{"formula": "amorphous SiO₂ with 4.1 OH/nm²", "case": "band of the O-H stretch of weakly hydrogen-bonded OH bonded to Si (the higher in wavenumber of 2 such; one mode per cell) at the reacting site before the step O-H* + O-MoCl4* → (O)2MoCl3* + HCl (earlier: MoCl5 binds at O-H and loses Cl as HCl), 1.5 nm² surface cell", "xc": "r²SCAN+rVV10", "remark": "such values missed their lab check in r2SCAN+rVV10; one small patch, and a learned potential made the glass", "harmonic wavenumber [cm-1]": 3745, "harmonic wavenumber with D in place of H [cm-1]": 2727}
{"formula": "Si(100)-(2×1), with one H on each dimer atom", "case": "band of the umbrella of CH3 bonded to N (one mode per cell) at the reacting site after the step Si-H* + Hf(NEtMe)4 → Si-NEtMe* + HfH(NEtMe)3, 1.2 nm² cell", "xc": "rev-vdW-DF2", "remark": "the product may have lower forms", "harmonic wavenumber [cm-1]": 1402}